{"formula": "Ir2RuTi2GeSi (112) surface", "sg": "I212121, #24", "xc": "r²SCAN", "remark": "may be polar", "specific surface energy [J/m2]": 2.18}
{"formula": "AlOs2Re2W2V3 (112) surface", "sg": "I4/mmm, #139", "xc": "r²SCAN", "specific surface energy [J/m2]": 3.72}
{"formula": "Bi3Ca2Sr2K3F20 (113) surface", "sg": "Amm2, #38", "xc": "r²SCAN", "specific surface energy [J/m2]": 0.39}
{"formula": "cubic perovskite SrNbO3", "sg": "Pm-3m", "case": "(211) surface", "xc": "r²SCAN", "specific surface energy [J/m2]": 1.48}
{"formula": "Ni8Y3Ge8 (107) surface", "sg": "P4/mmm, #123", "case": "without spin polarization", "xc": "r²SCAN", "specific surface energy [J/m2]": 1.16}
{"formula": "Ti2Mn2F15 (001) surface", "sg": "C2, #5", "xc": "r²SCAN+U+rVV10", "remark": "may be polar", "specific surface energy [J/m2]": 0.47}
{"formula": "Ga3LaSrO7 (221) surface", "sg": "Cmm2, #35", "xc": "r²SCAN", "specific surface energy [J/m2]": 1.10}
{"formula": "Cd3AgO4 (310) surface", "sg": "Pm-3m, #221", "xc": "r²SCAN", "specific surface energy [J/m2]": 0.95}
{"formula": "tungstic oxide (001) surface", "sg": "Pbcm, #57", "xc": "r²SCAN", "remark": "may be polar", "specific surface energy [J/m2]": 2.04}
{"formula": "scheelite-type ZnCaF4 (001) surface", "xc": "r²SCAN", "specific surface energy [J/m2]": 0.60}
{"formula": "In2Ag3Mn (001) surface", "sg": "Pm, #6", "xc": "PBEsol", "specific surface energy [J/m2]": 1.06}
{"formula": "Ti4ZnCuN3 (13-3) surface", "sg": "Cm, #8", "xc": "r²SCAN", "specific surface energy [J/m2]": 1.50}
{"formula": "CoCuZnGa", "sg": "F-43m", "case": "(111) surface", "xc": "r²SCAN", "specific surface energy [J/m2]": 1.56}
{"formula": "Rh2HfSn", "sg": "I4/mmm", "case": "(301) surface", "xc": "r²SCAN", "specific surface energy [J/m2]": 1.51}
{"formula": "FeY2SbO7 (010) surface", "sg": "Imma, #74", "xc": "r²SCAN+U", "specific surface energy [J/m2]": 1.19}
{"formula": "Cr2Ni8O11 (001) surface", "sg": "P-1, #2", "xc": "r²SCAN+U", "specific surface energy [J/m2]": 1.83}
{"formula": "AgLa6Sb5 (10-1) surface", "sg": "C2/m, #12", "xc": "r²SCAN", "specific surface energy [J/m2]": 0.56}
{"formula": "CdSnTe2", "sg": "R3m", "case": "(01-12) surface", "xc": "r²SCAN+rVV10", "specific surface energy [J/m2]": 0.34}
{"formula": "rhombohedral BiFeO3", "sg": "R3c", "case": "(11-20) surface", "xc": "r²SCAN", "specific surface energy [J/m2]": 1.08}
{"formula": "Al7Y2NaC7 (01-12) surface", "sg": "R3m, #160", "xc": "r²SCAN", "remark": "perhaps lowered by a distortion", "specific surface energy [J/m2]": 1.66}
{"formula": "4H-barium manganese trioxide (10-12) surface", "xc": "r²SCAN", "specific surface energy [J/m2]": 1.14}
{"formula": "Zr3Sb (001) surface", "sg": "P42/n, #86", "xc": "PBEsol", "specific surface energy [J/m2]": 1.56}
{"formula": "VHfP (210) surface", "sg": "Pnma, #62", "xc": "r²SCAN", "specific surface energy [J/m2]": 2.13}
{"formula": "In4Rb2Se7 (0001) surface", "sg": "P31c, #159", "xc": "r²SCAN+rVV10", "remark": "may be polar", "specific surface energy [J/m2]": 0.30}